Simulation summary

Calculations on RuO2 (space group I41/amd) with GFN1-xTB (tight binding) yield a total-energy difference E − E_Pa-3 of 84.02 meV per atom. With DFT-r2SCAN, we obtain for α-PbO2-type SnO2 (space group #60) (remark: doubtful: it includes the strain energy of another functional's geometry) a total-energy difference E − E_Pa-3 of -80.61 meV per atom.